compound & symmetry & case & functional & result \\
\hline
Ba2EuNbO6 & Fm-3m & - & DFT (r2SCAN) & average volume per atom 15.6 Å³/atom \\
MgRhAu & Cmcm & - & DFT (r2SCAN) & ΔH_f -0.32 eV atom⁻¹ \\
La2NiGaSi2 & Imm2 & - & DFT (r2SCAN) & resistivity–mean free path product along the worst axis 33.3 ×10⁻¹⁶ Ω m² \\
hexagonal Ru3Sc3AsP2 & P-62m & 99Ru Mössbauer effect & DFT (r2SCAN) & δ(Ru) relative to metallic Ru -0.46 mm/s; ruthenium nuclear quadrupole coupling e²Qq -0.20 mm/s; principal component of the electric field gradient at the ruthenium site -2.57 ×10²¹ V/m²; Ru-site field-gradient asymmetry parameter 0.11 \\